Simulation summary

| Crystal | Symmetry | Case | Method | Remark | Result |
|---|---|---|---|---|---|
| monoclinic manganese tin selenide (MnSnSe₄) | P2/m | atomically thin sheet, 3 monolayers | r²SCAN | - | net magnetic moment 0.5 μB/atom |
| monoclinic gallium telluride (Ga₂Te₅) | C2/m | neutral Te on the Ga site (Te_Ga), supercell size: 35 atoms, chemical potential limit: Te-rich | r²SCAN+D3(BJ)-ATM | - | formation energy 1.1 eV |
| monoclinic cesium potassium platinum oxide (CsKPt₂O₄) | Pm | Rb-for-Cs substitution (Rb_Cs), 1/4 substitution | r²SCAN | - | lattice constant a 4.958 Å; lattice constant b 6.060 Å; lattice constant c 6.414 Å; mean distance from the doped site to its 9 nearest neighbours 3.056 Å; change in volume per atom -2.270 % |
| InSbSTe2 | Pm | sheet, 1 layer | r²SCAN+D3(BJ) | - | formation energy -0.3 eV/atom |
| monoclinic vanadium chromium sulfide (V₂CrS₆) | C2/m | - | GAM | doubtful: it includes the strain energy of another functional's geometry | formation energy -0.3 eV/atom |
| trigonal Ag-Au-Pd-Sn compound AgAuPdSn | P3m1 | - | GGA-PBEsol | - | elastic constant C13 110.0 GPa; elastic constant C33 187.5 GPa; elastic constant C44 25.80 GPa; Poisson's ratio (Hill average) 0.421; longitudinal speed of sound in a polycrystal 3.372 km/s; transverse speed of sound in a polycrystal 1.242 km/s |
| monoclinic Cd₂GaLiS₃Se | Cm | - | MACE-MPA-0 (machine-learned potential) | - | formation energy -0.8 eV/atom |
| cubic BrLi₆O₅P | F-43m | neutral P vacancy (V_P), supercell of 52 atoms | GGA-PBEsol | - | net spin moment of the cell 5 μB; largest spin moment on one atom 1.100 μB |